DFT results

Q: What does rev-vdW-DF2 give for Ru(CH2CHCHCH2)(PhEt) adsorbed on Ru(0001) (PhEt: ethylbenzene)?
A: The change in zero-point energy upon adsorption is -0.15 eV, the Bader net charge Q_ads is -0.37 e, the ΔΦ upon adsorption (1 adsorbate per 1.59 nm²) is -1.17 eV and the maximum harmonic vibrational wavenumber of the adsorbate is 3087 cm-1.

Q: What does r2SCAN+rVV10//rev-vdW-DF2 give for the elementary step *NH3 → *NH2 + *H on Ir(111) in the presence of 1.9 adsorbed MeCp per nm² (1.61 nm² cell) (remark: not checked against measurements)?
A: The ΔrE for separately adsorbed species is 0.13 eV.

Task: estimate the ωB97M-V//ωB97X-D3(BJ) result for the gas-phase dissociative ionization e⁻ + ZrCl3(OPh) → ZrCl3 + OPh⁺ + 2 e⁻ (remark: not checked against measurements).
Answer: thermochemical threshold Eth(0 K) 12.74 eV

Task: estimate the DFT-HSE06 result for an indium–oxygen divacancy (VIn–VO) in InGaZnO4 (indium gallium zinc oxide) [P2/m, no. 10] (Ga and Zn ordered in rows, charge 0, spin 1/2, on the In site with 6 O at a mean 2.19 Å and the O site with 3 In and 1 Zn at a mean 2.12 Å, about Cs symmetry, nucleus: In with 6 O at 2.15 to 2.21 Å, 3.82 Å from the atom with the most spin) (remark: the isotropic part lacks core polarization).
Answer: ¹¹⁵In HFC tensor principal value closest to zero -1.37 MHz, intermediate-magnitude principal value of the ¹¹⁵In hyperfine tensor -2.50 MHz and ¹¹⁵In HFC tensor principal value of greatest magnitude -2.57 MHz

Task: estimate the r2SCAN+rVV10 result for pseudomorphic Pd on W(110) (remark: this method missed its lab check on wetting).
Answer: per-atom atomization energy of the first adsorbed monolayer, to free atoms and the bare substrate 5.33 eV and energy per atom to bury the first monolayer beneath the top substrate layer 1.37 eV

Q: What does r2SCAN ΔSCF on r2SCAN+rVV10 geometries give for a C atom (in C2H3O2; bonded to 3 H and C) of reacted acetic acid (split into C2H3O2 (on Ga) and H (on O)) on bare (010) β-Ga2O3 (coverage 0.73 per nm²) (remark: not checked against measurements; the surface is metastable, as it has a lower form; other products may be lower)?
A: The ΔEB(C 1s) relative to C coordinated by 3 H and one C in AcOH gas is 0.02 eV, the C 1s BE shift due to initial-state effects (ref. C bound to 3 H and C in AcOH vapour) is 1.05 eV and the ΔBE_final-state(C 1s) vs. C bonded to 3 H and C in AcOH(g) is -1.03 eV.

Q: What does PBE0-D3(BJ)//ωB97X-D3(BJ) give for the gas-phase dissociation TiCl3(OiPr) → TiCl3 + OiPr (remark: not checked against measurements)?
A: The bond dissociation energy at 0 K is 4.02 eV.

Task: estimate the r2SCAN+rVV10 result for the etch step (*N)2(*NH)SiF + CHF3(g) → (*N)2SiF2···*NH(CHF2) (CHF3 adding across the Si-N back bond (to *NH)) on β-Si3N4(0001) at surface densities of 6.0 F nm⁻² and 6.0 NH nm⁻² (1.50 nm² cell) (remark: one edge is a state of the slab's back).
Answer: computed energy gap Eg of the thin slab with its surface states prior to the reaction 4.59 eV, computed transition-state bandgap of the thin slab with surface states 1.83 eV and computed E_gap (thin slab, incl. surface states, products adsorbed) 4.58 eV

Q: What does transition-state theory on optB88-vdW//r2SCAN+rVV10 give for the reaction MoCl5 → MoCl4* + Cl* at a full inhibitor layer of ethanol (bound by EtOH + OH* → C2H5O* + H2O; 5.4 per nm²), less one molecule per cell, on a-Al2O3 with a surface OH coverage of 7.2 per nm² (1.11 nm² cell, gas at 10 Pa) (remark: not checked against measurements; from a constrained structure, not a true saddle; one patch of a glass that a learned potential made; the slab has a lower form; the true top may be higher; with estimated vibrations)?
A: The log10 of the first-order rate constant for reaction of the adsorbed species, in s⁻¹, at 400 °C is -2.8.

Task: estimate the ωB97X-D3(BJ) result for gaseous SnMe3(NH2)⁻ (doublet, anion of: amidotrimethyltin) (remark: the ion is at best metastable).
Answer: largest ∠C–Sn–N 164 °

Task: estimate the DFT (LDA) result for zinc blende GaN doped with 16.7% Er on the cation sites (stress-free, one quasi-random Ga40Er8N48 cell) (remark: not checked against measurements).
Answer: unit-cell edge length a 4.567 angstrom

Q: What does one-shot HSE06 on r2SCAN+rVV10 orbitals and geometries give for a free-standing (100) film of 6 cation layers cut from antipolar orthorhombic (Pbca) HfO2 (indexed on a 10.0 × 5.2 × 5.0 Å cell, at +3% biaxial strain, bare) (remark: this method missed its lab check; it may have no barrier to the lower form; only metastable; the k-mesh can miss a band edge)?
A: The ionization energy from the bulk VBM averaged over both surfaces is 8.79 eV.

Q: What does DFT-HSE06 give for the Ga–N complex (GaSi–NO) in quartz (silicon(IV) oxide) [P3_221, no. 154] (charge -1, spin 1/2, about C1 symmetry, nucleus: O with 2 Si at 1.60 to 1.62 Å, 2.68 Å from the atom with the most spin)?
A: The Fermi contact hyperfine coupling a_iso of ¹⁷O is -4.38 MHz, the axial component of the ¹⁷O hyperfine tensor, (A∥ − A_iso)/2 is -1.33 MHz, the ¹⁷O nuclear quadrupole coupling e²Qq/h is -5.28 MHz, the EFG asymmetry (Vxx − Vyy)/Vzz is 0.29, the Voronoi atomic spin population ρ is 0.006 electrons and the spin-up minus spin-down s occupation in the atom's PAW sphere is 0.001 electrons.

Task: estimate the ωB97M-V//r2SCAN+rVV10 with a CCSD(T) cluster correction result for the reaction Si-H* + SiH3Cl → Si-SiH3* + HCl on Si(100)-(2×1) with two H per dimer, one on each dimer atom (1.18 nm² cell) (remark: not checked against measurements).
Answer: ΔE_rxn (separated reactants → adsorbed products) 0.46 eV, overall reaction energy, separated reactants to separated products 0.59 eV and energy required to desorb the gaseous product 0.13 eV

Q: What does r2SCAN+rVV10//rev-vdW-DF2 give for cyclo[CCHCH(O)CHCHCH]_ad + O_ad → cyclo[CCCH(O)CHCHCH]_ad + OH_ad on the (321) surface of Mo (remark: the same calculation in rev-vdW-DF2 missed its lab check)?
A: The activation energy relative to the separately adsorbed reactants is 1.22 eV.

Task: estimate the ωB97M-V//r2SCAN+rVV10 with a CCSD(T) cluster correction result for the reaction H* + H* → H2(g) (recombinative desorption; both atoms leave one Ge atom) with both atoms from the first of two neighbouring top atoms that aren't dimerised (GeH-H and GeH-H) on H-covered Ge(001)-2×1, strained by −3.0% in its plane (2.41 nm² cell) (remark: not checked against measurements).
Answer: reaction energy including product desorption 1.09 eV and reaction energy to the adsorbed products, before desorption 1.25 eV

Q: What does PBEsol + Boltzmann transport with a constant mean free path give for LaNi2AsN [Cmcm, no. 63] (r2SCAN structure, axes a < c < b) (remark: not checked against measurements)?
A: The orbital magnetoresistance with the field perpendicular to the current (three-axis average, field × mean free path = 100 T nm) is 2.0 %, the orbital magnetoresistance with the field perpendicular to the current (three-axis average, field × mean free path = 1000 T nm) is 47 %, the three-axis-averaged longitudinal orbital magnetoresistance at Bλ = 100 T·nm is 0.71 % and the three-axis-averaged longitudinal orbital magnetoresistance at Bλ = 1000 T·nm is 15 %.

Task: estimate the HSE06 on r2SCAN geometries result for an O atom (bonded to 1 Ga and 3 Zn at 1.83 to 2.48 Å) in amorphous In-Ga-Zn oxide (In:Ga:Zn = 1:3:6) (defect-free, quenched sample 1) (remark: such values missed their lab check; a learned potential made the glass).
Answer: C_Q (e²qQ/h) of ¹⁷O 3.92 MHz

Q: What does r2SCAN+rVV10 give for single Pb atom on freestanding pristine monolayer HfS2 in the 1T phase (where it lands)?
A: The Bader charge on the Pb atom is 1.08 e, the minimum Pb–S separation is 2.69 angstrom and the minimum Pb–Hf separation is 3.49 angstrom.

Task: estimate the rev-vdW-DF2 result for the reaction C2H4* → CH2CH* + H* on Co(0001) (remark: not checked against measurements).
Answer: ΔrE for separately adsorbed species 0.03 eV

Q: What does RPBE on r2SCAN geometries give for Ta on W's site at the stacking fault on (110) in WSi2 [I4/mmm] (with a shift of 1/4[1-11]) (remark: not checked against measurements)?
A: The segregation energy at the site closest to the fault plane (negative = bound) is -0.065 eV and the E_seg at the most stable site near the fault, negative for binding is -0.107 eV.

Q: What does LDA on r2SCAN+rVV10 geometries give for an m-Hf0.5Zr0.5O2 (-111) slab in vacuum (P21/c, 6 cation layers) (Hf and Zr in alternate planes, bare, doped with 2 La for Hf and 1 O vacancy per 44 Å² cell, dopants in the middle layers) (remark: not checked against measurements)?
A: The solution energy (hexagonal La2O3 consumed, monoclinic HfO2 formed) is 0.825 eV per La and the absolute difference in vacuum-level step between the doped and undoped films is 0.28 eV.

Q: What does RPBE give for interstitial oxygen at the coincidence-lattice interface between Si-terminated CoSi2(111) and Si-terminated 3C-SiC(111) (one solute atom per 1.10 nm², matched at 9:13 surface cells, rotated by 13.9°, SiC strained by 1.5% and 1.5%) (remark: the same calculation in r2SCAN missed its lab check; an idealized interface, with no sites tried inside the SiC; includes a transfer of charge that parted faces wouldn't have)?
A: The Rice-Wang change in work of separation per solute atom, solute on the SiC fracture surface (negative if embrittling) is -1.21 eV.

Task: estimate the DFT-r2SCAN result for an O interstitial defect (O_i) in TiB2 (titanium diboride) [P6/mmm, no. 191] (most stable site, O next to 1 B).
Answer: lowest of the three local vibrational mode energies of O (host atoms fixed) 83 meV, second-lowest of the three local vibrational mode energies of O (host atoms fixed) 83 meV and highest of the three localised-mode energies of oxygen (frozen host) 96 meV